* wurtzite GaN in P6_3mc, substitutional F impurity at the N site neighboring a substitutional As impurity at the N site, charge +1, spin 1/2, about C1 symmetry, nucleus: Ga with 3 N at 1.93 to 1.94 Å and 1 As at 2.31 Å, 3.69 Å from the atom with the most spin: HSE06 hybrid DFT (remark: this charge is never the stable one) e²qQ/h for ⁶⁹Ga 8.19 MHz, η 0.29, Voronoi atomic spin population ρ 0.010 electrons, s-projected spin magnetization within the atom's PAW sphere 0.002 electrons, p-projected spin magnetization within the atom's PAW sphere 0.004 electrons, d contribution to the site's PAW-sphere spin magnetisation 0.001 electrons